DFT results

When the reaction Al-N-H* + Ti(NMe2)4 → Al-N-Ti(NMe2)3* + HNMe2 (next cycle's ligand exchange; following N-H* + AlMe3 → N-AlMe2* + CH4 and then N-AlMe2* + NH3 → N-AlMe(NH2)* + CH4 and then N-AlMe(NH2)* + NH3 → N-Al(NH2)2* + CH4; the grafted Al is bonded to one N and two NH2 of the surface) on β-Si₃N₄(0001) with respective NH₂ and NH surface densities of 6.0 and 6.0 nm⁻² (computational cell spanning 1.50 nm^2) is calculated with rev-vdW-DF2//r2SCAN+rVV10 (remark: not checked against measurements), the reactant adsorption energy (negative if bound) is -0.69 eV, the ΔE_rxn (separated reactants → separated products) is -0.36 eV, the ΔE_rxn from separated reactants to products still adsorbed on the surface is -0.63 eV and the gaseous product desorption energy is 0.27 eV.